formula  space group  system  method  remark  result
bilayer of α-In2Se3-type Ga2Te3 (fourfold side down) on α-In2Se3-type Ga2Te3 (fourfold side up) in AcBbA CbBaC stacking  -  stacking order: bottom → top, anions: uppercase  HSE06 on r2SCAN+rVV10 geometries  not checked against measurements; a layer's own planes slip at some shifts, so it may keep its form only by symmetry  valence band maximum relative to the vacuum above (at 0.30 of the way from Γ to M) -5.548 eV; share of the valence band maximum on layer 1 from the bottom 50 %; share of the valence band maximum on layer 2 from the bottom 50 %; conduction band minimum relative to the vacuum above (at M) -4.887 eV; share of the conduction band minimum on layer 1 from the bottom 50 %; share of the conduction band minimum on layer 2 from the bottom 50 %
29.8 H/nm² adsorbed on the initially bare 4H-SiC (11$\bar{2}$0) surface  -  removal of one surface atom as SiH3(g), 1.07 nm² slab cell  HSE06//r2SCAN+rVV10  not checked against measurements; a rebuilt layer, which a real surface needn't reach; an upper bound  removal energy (at the easiest site found, with any ligands taken from the surface) 3.71 eV
zircon-type HfSiO$_4$  -  substitutional Cu on the Hf site, charge +1, spin 2, about C1 symmetry, nucleus: O with 1 Si at 1.71 Å and 1 Hf at 2.39 Å, 2.45 Å from the atom with the most spin  r2SCAN on HSE06 geometries  a lower, rearranged state exists  quadrupole coupling eQVzz/h of ¹⁷O -11.5 MHz; net spin on the atom (in its Voronoi cell) 0.755 electrons
single Co adatom on Mo(110) with 0.25 ML Cr substituted into the top layer  -  -  GGA-PBEsol  the program warned about an electronic state; functionals disagree on its spin; the added element's arrangement is assumed  energy change on exchange with a surface atom 0.820 eV
surface reaction Si$_3$H$_8$(ads) → SiH$_3$SiHSiH$_3$(ads) + H(ads) on Co/Si-terminated CoSi(100) initially covered with PF$_3$ at 4.3 per nm²  -  slab cell with a surface area of 1.17 nm²  RPBE//rev-vdW-DF2  not checked against measurements; an adsorbate has partly split  reaction energy (each species adsorbed separately) 1.11 eV
α-Al$_2$O$_3$  R$\bar{3}$c, rhombohedral  defect pair of substitutional Ca on the Al site and interstitial Cu, charge +2, spin 1, about C1 symmetry, nucleus: Al with 6 O at 1.80 to 1.99 Å and 1 Cu at 2.27 Å, 2.27 Å from the atom with the most spin  DD-PBE0 on HSE06 geometries  -  quadrupole coupling eQVzz/h of ²⁷Al -1.09 MHz; net spin on the atom (in its Voronoi cell) -0.007 electrons
amorphous oxide of In and Ga in the atomic ratio 1:2  -  H atom (neighbours Ga at 1.59 Å (which has 3 O), Ga at 2.03 Å (4 O); nearest O at 2.39 and 2.66 Å) at an O vacancy holding one H (charge +1; as H on metal; the missing O was bonded to 3 Ga; nearest metals Ga at 1.9 Å, Ga at 1.9 Å, Ga at 2.6 Å, In at 3.2 Å and Ga at 3.3 Å)  LAK on r2SCAN geometries  such values missed their lab check, which had only other elements; a learned potential made the glass  quadrupole coupling C_Q of ²H 0.085 MHz; field-gradient asymmetry η 0.10
ordered Hf$_{0.5}$Zr$_{0.5}$O$_2$  Pc, monoclinic  defect pair of substitutional C on the O site and substitutional La on the Zr site, polar orthorhombic phase, Hf and Zr in alternate (001) planes, charge +1, on the O site with 2 Hf at 2.13 to 2.25 Å and 2 Zr at 2.13 to 2.26 Å, atom: C with 2 O at 1.50 to 1.52 Å, 2 Hf at 2.15 to 2.38 Å, 1 Zr at 2.47 Å and 1 La at 2.76 Å, part of the defect  PBEsol ΔSCF on r2SCAN geometries  such values missed their lab check  core-level C 1s binding-energy shift (relative to C on O's site at charge -2) 5.37 eV
InGaZnO$_4$  P2/m, monoclinic  substitutional Rh on the Ga site, row-ordered Ga/Zn, charge state 0, S = 1, approximately Cs symmetry  DD-PBE0 on HSE06 geometries  -  net spin on all the Ga atoms 0.01 electrons; net spin on all the In atoms 0.00 electrons; net spin on all the O atoms 0.48 electrons; net spin on all the Rh atoms 1.48 electrons; net spin on all the Zn atoms 0.03 electrons
diamond(111):H, one H on each outermost C  -  etch step (*C)2CH2 + H(g) → (*C)CH3 + *C• (H• breaking the C-C back bond; once the site has reacted with 1 H2), 0.88 nm² slab cell  ωB97M-V//r2SCAN+rVV10  r2SCAN+rVV10 missed its lab check on barriers; semilocal DFT tends to lower or remove radicals' barriers  activation barrier (from the adsorbed state) 1.15 eV; transition-state energy (relative to the separated reactants) 1.25 eV; overall barrier (largest rise from any state to a later one) 1.25 eV
Si0.5Ge0.5(100), with OH on each dimer's Si and H on its Ge, on alternate sides of the row  -  etch step (*GeH)(*Si)2Si(OH) + HF(g) + H2O(g) → (*GeH)(*Si)2SiF + H2O(g) + H2O(g) (HF replacing OH, with H2O as the proton's relay), at the Si that starts bonded to O at 1.66, Si at 2.35, Si at 2.36 and Ge at 2.47 Å, whose 1.66 Å bond breaks, 1.22 nm² cell  r2SCAN+rVV10  its k-points omit Γ, so the gap may be too wide; one random arrangement of the alloy  highest occupied level of the slab (before the step, relative to vacuum) -4.73 eV; lowest unoccupied level of the slab (before the step, relative to vacuum) -3.24 eV; highest occupied level of the slab (after the step, with any gaseous product gone, relative to vacuum) -4.99 eV; lowest unoccupied level of the slab (after the step, with any gaseous product gone, relative to vacuum) -3.50 eV
Ge–Si oxidation reaction between HO$_2$⁻ and the Ge(SiH$_3$)(OH)$_2$–SiH$_3$ molecular cluster model of SiGe in aqueous solution  -  2 extra explicit H2O, [etchant] = 1 M, multistep oxidation pathway  LC-ωPBE-D3(BJ)/SMD//B3LYP-D4  this method missed its lab check  Gibbs energy of the first transition state relative to the separated reactants (Si-O forms, 25 °C) 30.8 kJ/mol; Gibbs energy of the first intermediate relative to the separated reactants (with the bond whole, 25 °C) 19.5 kJ/mol; Gibbs energy of the second transition state relative to the separated reactants (Ge-Si breaks, 25 °C) 51.3 kJ/mol; Gibbs energy of the second intermediate relative to the separated reactants (with the bond broken and nothing in its place, 25 °C) 17.2 kJ/mol; Gibbs energy of the third transition state relative to the separated reactants (Ge-O forms and O-O breaks, 25 °C) 62.9 kJ/mol
Ti$_2$CN  I4$_1$/amd, tetragonal  vacancy-assisted La migration, alloy with ordered site occupancy, diffusing atom at a Ti lattice site, forming a pair with a missing Ti atom  PBEsol on r2SCAN geometries  not checked against measurements; activation energies built on it missed their lab check  migration barrier (within the (001) plane) 4.46 eV; upper bound on the migration barrier (in all three dimensions) 4.54 eV; top of the highest hop in which the guest moves (above the lowest guest-vacancy pair) 2.36 eV
gaseous GeF4(PH3)  -  name: tetrafluoro(phosphine)germanium  G0W0@ωB97X-D3(BJ)//ωB97X-D3(BJ)  -  binding energy of occupied level 7 (counted from the highest, with levels of like energy grouped) 17.1 eV; binding energy of occupied level 8 (counted from the highest, with levels of like energy grouped) 17.2 eV
OH-terminated α-cristobalite SiO$_2$(101), 4.9 single SiOH/nm²  -  reaction O-VOCl2* + H → O-VOCl* + HCl (ligand's removal by a hydrogen atom; following O-H* + VOCl3 → O-VOCl2* + HCl; the grafted V is bonded to one O of the surface), in-plane supercell area 1.63 nm²  RPBE//r2SCAN+rVV10  not checked against measurements  adsorption energy before reaction (negative if bound) 0.04 eV; reaction energy (from the separated reactants to the separated products) -1.24 eV; reaction energy (from the separated reactants to the adsorbed products, before desorption) -1.29 eV; desorption energy of the gaseous product 0.05 eV
GaAs  F-43m  S on As's site at the Ga core of the Frank partial of vacancy type, Burgers vector 1/3⟨111⟩, line along ⟨110⟩, fault plane (111), lowest core structure found, one defect per 16.0 Å of line  HSE06 on r2SCAN geometries  not checked against measurements  most stable charge state (at the core, Fermi level at mid-gap) 1 e; most stable charge state (in the bulk, Fermi level at mid-gap) 1 e